Relaxed structures from a DFT study of these cases:
- B on C's site with added H near the interface of SiO2 on the polar faces of 4H-SiC
- B on C's site near the interface of SiO2 on the polar faces of 4H-SiC

They can include metastable forms and reference structures, such as a clean host or a free molecule. Learned potentials proposed many of the starting structures, and made any amorphous part.

A periodic cell (BC90H9O63Si120, charge -2), relaxed in HSE06:
283
Lattice="11.0972 0 0 -0.4268 11.089 0 -0.8096 0.6209 25.9901" pbc="T T T"
C 4.058 4.636 0.509
C 4.934 1.635 0.65
C 3.166 7.626 0.631
C 7.963 1.048 0.733
C 0.968 5.302 0.728
C 6.154 6.864 0.705
C 8.271 9.031 0.705
C 10.849 0.113 0.772
C 1.885 2.382 0.763
C 10.013 3.054 0.794
C 7.032 3.893 0.78
C 9.182 6.069 0.811
C 0.179 8.29 0.807
C 5.304 9.818 0.783
C 2.316 10.562 0.763
Si 3.625 2.898 1.247
Si 2.749 5.854 1.186
Si 5.736 5.131 1.306
Si 4.875 8.088 1.344
Si 7.032 10.327 1.285
Si 1.458 0.664 1.393
Si 6.598 2.178 1.359
Si 0.606 3.58 1.396
Si 8.736 4.322 1.403
Si -0.227 6.585 1.449
Si 7.853 7.322 1.362
Si 1.891 8.819 1.353
Si 9.98 9.5 1.39
Si 4.034 11.044 1.372
Si 9.63 1.366 1.508
C 2.749 5.846 3.123
C 6.595 2.152 3.23
C 3.619 2.9 3.159
C 5.727 5.114 3.193
C 7.874 7.32 3.235
C 4.877 8.071 3.215
C 1.903 8.805 3.227
C 7.035 10.312 3.19
C 4.034 11.036 3.238
C 1.466 0.668 3.26
C 9.601 1.388 3.331
C 0.616 3.611 3.259
C 8.736 4.359 3.264
C -0.223 6.572 3.293
C 9.996 9.52 3.26
Si 5.311 3.388 3.847
Si 2.337 4.129 3.827
Si 4.447 6.341 3.834
Si 6.59 8.573 3.847
Si 6.172 0.431 3.867
Si 3.183 1.179 3.865
Si 0.208 1.899 3.928
Si 8.299 2.634 3.898
Si 10.446 4.844 3.907
Si 7.437 5.595 3.866
Si 1.496 7.075 3.864
Si 9.58 7.804 3.901
Si 3.603 9.304 3.87
Si 0.617 10.024 3.887
Si 8.725 10.752 3.91
C 6.174 0.418 5.739
C 3.181 1.173 5.75
C 5.317 3.382 5.726
C 2.337 4.134 5.715
C 7.442 5.596 5.746
C 4.453 6.341 5.726
C 1.493 7.08 5.748
C 6.589 8.566 5.736
C 3.605 9.296 5.744
C 0.195 1.904 5.783
C 8.3 2.634 5.761
C 10.446 4.849 5.773
C 9.583 7.806 5.772
C 0.618 10.023 5.762
C 8.724 10.755 5.78
Si 1.467 0.666 6.398
Si 9.578 1.401 6.397
Si 6.587 2.139 6.387
Si 3.61 2.906 6.377
Si 0.648 3.624 6.408
Si 8.73 4.359 6.385
Si 5.728 5.105 6.37
Si 2.759 5.845 6.393
Si -0.213 6.578 6.384
Si 7.862 7.327 6.373
Si 4.88 8.066 6.38
Si 1.909 8.808 6.415
Si 10.012 9.532 6.409
Si 7.012 10.282 6.407
Si 4.04 11.017 6.384
C 1.412 0.652 8.238
C 6.576 2.127 8.237
C 3.622 2.942 8.218
C 5.732 5.112 8.245
C 7.86 7.331 8.24
C 4.066 10.987 8.227
C 9.565 1.395 8.259
C 0.67 3.608 8.271
C 8.735 4.357 8.251
C 2.756 5.857 8.28
C -0.208 6.584 8.251
C 4.888 8.056 8.266
C 1.914 8.832 8.291
C 10.004 9.527 8.285
C 7.018 10.28 8.29
Si 6.987 3.838 8.84
Si 9.166 6.113 8.827
Si 7.856 0.935 8.919
Si 4.81 1.637 8.945
Si 10.061 3.106 8.851
Si 4.029 4.613 8.913
Si 1.056 5.328 8.911
Si 6.161 6.824 8.892
Si 3.175 7.587 8.917
Si 0.215 8.312 8.903
Si 8.295 9.046 8.906
Si 5.304 9.784 8.919
Si -0.676 11.266 8.899
Si 2.005 2.308 8.963
Si 2.355 10.647 8.952
H 3.153 1.172 9.554
C 10.042 3.102 10.713
C 7.003 3.861 10.69
C 9.164 6.125 10.675
C 7.909 0.919 10.83
C 4.021 4.639 10.824
C 1.044 5.35 10.823
C 6.165 6.816 10.787
C 3.184 7.572 10.826
C 0.185 8.291 10.794
C 8.294 9.044 10.798
C 5.313 9.749 10.825
C 2.303 10.486 10.838
C -0.659 11.274 10.796
B 4.892 1.654 10.909
C 1.864 2.437 10.869
Si 8.73 4.36 11.096
Si 1.484 0.681 11.415
Si 9.598 1.423 11.443
Si 5.763 5.076 11.381
Si 2.758 5.852 11.448
Si -0.261 6.566 11.391
Si 7.878 7.298 11.38
Si 1.885 8.792 11.427
Si 10.014 9.547 11.387
Si 7.011 10.286 11.427
Si 6.636 2.168 11.481
Si 3.578 2.919 11.527
Si 0.586 3.631 11.463
Si 4.899 8.048 11.456
Si 4.013 10.971 11.505
C 8.741 4.341 12.824
C 1.475 0.678 13.283
C 5.814 5.076 13.274
C -0.289 6.535 13.297
C 7.897 7.27 13.281
C 1.87 8.786 13.311
C 10.013 9.56 13.264
C 7.017 10.279 13.326
C 9.588 1.455 13.433
C 6.652 2.183 13.44
C 0.553 3.636 13.429
C 2.775 5.859 13.364
C 4.914 8.046 13.409
C 3.567 2.939 13.518
C 4.015 10.953 13.452
Si 7.635 5.436 13.789
Si 9.592 7.816 13.835
Si 8.364 2.886 13.892
Si 10.191 4.801 13.851
Si 4.547 6.291 13.914
Si 1.415 7.067 13.9
Si 6.657 8.527 13.947
Si 0.616 10.044 13.885
Si 8.725 10.78 13.917
Si 6.167 0.429 13.967
Si 3.166 1.147 13.968
Si 0.223 1.877 13.992
Si 5.349 3.407 13.968
Si 3.551 9.208 14.042
Si 2.24 4.197 14.054
C 8.731 4.428 15.141
H 1.252 7.121 15.351
O 9.535 7.944 15.473
O 0.66 10.206 15.54
O 6.074 0.416 15.598
O 2.947 1.023 15.61
O 5.519 3.633 15.611
O 4.767 6.16 15.557
O 6.984 8.56 15.589
O 8.729 10.515 15.557
O 0.414 1.655 15.667
O 1.968 4.502 15.679
O 3.317 8.914 15.669
Si 8.48 9.004 16.105
Si 1.521 0.541 16.209
H 8.717 4.481 16.226
Si 5.171 4.916 16.515
Si 6.211 0.748 17.144
H 10.393 1.747 17.067
Si 2.391 5.136 17.101
O 2.428 6.749 17.139
Si 3.067 8.239 17.12
O 7.436 1.779 17.342
O 3.871 4.573 17.421
O 4.879 1.468 17.747
O 6.25 5.29 17.663
O 8.735 8.946 17.682
O 4.522 8.187 17.819
O 1.212 11.494 17.821
O 10.015 1.566 17.94
O 6.051 10.42 17.9
O 2.08 9.096 18.084
O 1.502 4.587 18.344
Si 8.604 2.162 18.379
O 8.702 3.783 18.523
O 8.934 6.485 18.72
Si 5.562 9.074 18.653
Si 8.377 7.996 18.926
Si 1.474 10.328 18.932
Si 4.547 2.22 19.14
O 6.77 8.081 19.061
Si 5.858 5.043 19.247
O 2.985 2.601 19.296
O 5.469 3.49 19.428
Si 8.676 5.078 19.49
Si 1.881 3.71 19.657
H 4.813 5.936 19.738
O 0.069 10.027 19.665
O 8.184 1.463 19.781
O 4.849 9.55 20.011
O 7.202 5.233 20.137
O 0.524 3.011 20.2
O 2.504 10.674 20.163
O 4.962 1.165 20.284
O 9.043 8.603 20.254
O 9.77 4.856 20.653
Si 4.051 10.772 20.672
Si 10.088 9.692 20.814
O 2.433 4.653 20.888
Si 8.674 1.167 21.28
Si -0.522 3.605 21.295
O 9.246 10.979 21.317
O 9.538 2.464 21.739
O 1.05 6.696 21.763
O -0.247 9.009 22.07
O 7.346 0.942 22.201
Si 1.653 5.247 22.183
O 4.511 10.695 22.225
O 0.407 4.223 22.491
Si 0.193 7.633 22.767
Si 5.622 11.539 23.067
O 9.97 6.79 23.22
O 2.53 5.501 23.515
O 5.226 1.585 23.836
O 1.148 7.922 24.042
O 8.838 4.459 24.117
O 4.106 3.704 24.231
O 9.759 2.034 24.333
O 5.068 6 24.315
O 3.931 8.189 24.278
O 6.667 8.256 24.292
O 2.372 10.117 24.34
O 8.707 10.383 24.349
O 6.166 10.659 24.291
O -0.002 11.255 24.343
O 2.632 1.578 24.37
Si 9.589 5.877 24.493
Si 3.676 5.178 24.624
Si 4.078 2.209 24.764
Si 5.313 7.519 24.836
Si 2.438 8.566 24.781
Si 7.311 9.68 24.849
Si 1.497 11.325 24.919
Si 9.631 11.631 24.908
Si 8.799 3.123 25.069
O 7.449 2.144 25.344
O -0.098 5.681 25.303
O 8.543 6.758 25.365
H 0.993 3.011 25.659
H 6.256 4.504 25.677
H -0.654 8.865 25.704
H 4.465 10.448 25.682
